compound & symmetry & functional & remark & theoretical band gap [eV] \\
\hline
tetragonal Au$_{2}$Tm & I4/mmm, tetragonal & r²SCAN & 4f levels left out & 0.00 \\